r2SCAN run on Ga3Al2P3As2 (R3m) finished: calculated smallest direct gap = 1.713 eV
PBEsol run on O4 Si1 Ti1 (I4̄, #82), +1.5% biaxial strain in the (001) plane finished: calculated smallest direct gap = 4.279 eV
PBEsol run on Rb1 Sc1 Se2 (P3̄m1, #164) finished: calculated smallest direct gap = 1.562 eV
HSE06 run on Cu2ZnSiS2Se2 (Fmm2), -1% biaxial strain in the (001) plane finished: calculated smallest direct gap = 2.034 eV, energy relative to the unstrained cell = 1.192 meV/atom, mean in-plane stress, positive in tension = -0.985 GPa
HSE06 run on H2 O3 P1 Rb1 S1 (Cm, #8), on the lattice of KH2PO3S finished: calculated smallest direct gap = 6.201 eV
rVV10 run on B1 S1 (P3̄m1, #164), on the lattice of BSe finished: calculated smallest direct gap = 2.312 eV
HSE06 run on Cd4S3Se (I4/mmm), -2% uniaxial strain along [100] finished: calculated smallest direct gap = 1.773 eV, energy relative to the unstrained cell = 2.784 meV/atom, uniaxial stress, positive in tension = -2.187 GPa
HSE06+D3(BJ) run on H2 I1 La1 (R3̄m, #166) finished: calculated smallest direct gap = 3.456 eV